DFT results

Within HSE, the Lu_Hf–S_O complex in monoclinic HfO2 (P21/c) (charge 0, spin 1/2, on the O site with 3 Hf at a mean 2.08 Å, about C1 symmetry, nucleus: Lu with 6 O at 2.14 to 2.31 Å and 1 S at 2.89 Å, part of the defect, 2.89 Å from the atom with the most spin) (remark: this charge is never the stable one; the isotropic part lacks core polarization) is found to have a ¹⁷⁵Lu hyperfine eigenvalue with the smallest magnitude of 9.29 MHz, a principal ¹⁷⁵Lu hyperfine value (middle in size) of 9.87 MHz and a principal ¹⁷⁵Lu hyperfine value (largest in size) of 35.6 MHz.